DFT results

Q: What does rSCAN give for the (11-20) surface of PdAu (space group R-3m) (8.4 Å film)?
A: The density of states within about 0.2 eV of the Fermi level is 0.909 states/eV per atom.

Task: estimate the MACE-MPA-0 (machine-learned potential) result for a neutral O interstitial (O_i) in rutile-type ZrO2 (24-atom simulation cell, O-rich chemical potentials).
Answer: formation energy 1.3 eV

Task: estimate the PBE+D3 result for substitutional Zn on the Ga site (ZnGa) (site 3 of 4) in ordered GaSe0.75S0.25 (space group P3m1) (substituted fraction x = 1/16) (remark: doubtful: it includes the strain energy of another functional's geometry).
Answer: substitution energy 0.6 eV

Task: estimate the DFT-PBE result for a neutral Al antisite on the Sb site (AlSb) (site 5 of 5) in ordered In0.4Al0.6Sb (space group Cm) (calculated in a cell of 30 atoms).
Answer: mean outward shift of the defect site's first shell of neighbours -0.138 Å and largest shift of a host atom 0.250 Å

Q: What does DFT-PBEsol give for the (001) surface of ScTaO4 (space group C2/m) (6.5 Å film)?
A: The electron affinity is 2.8 eV.

Q: What does rigid-ion Morse (force field) give for the (010) surface of TiGeO4 (space group Cmmm) (9.6 Å film)?
A: The surface energy is 1.8 J/m2.

Q: What does LDA (VWN) give for a sheet of 2H-SnS2 (space group P-3m1) (1 layer)?
A: The mean electron effective mass is 0.37 m_e.

Task: estimate the SCAN result for the neutral H interstitial (H_i) in LaIn3 (space group Pm-3m) (calculated in a cell of 32 atoms).
Answer: density of states within about 0.4 eV of the Fermi level 0.427 states/eV per atom